- Ru(acac)3* → Ru(CH3C(O)CHC(CH2)O)(acac)2* + H* step on ruthenium (10-15) bearing 5.9 adsorbed Al atoms per nm², 1.69 nm² cell, acac: acetylacetonate: r2SCAN+rVV10//rev-vdW-DF2 (remark: the same calculation in rev-vdW-DF2 missed its lab check on clean surfaces' barriers) energy of the transition state relative to the gas-phase reactant -3.33 eV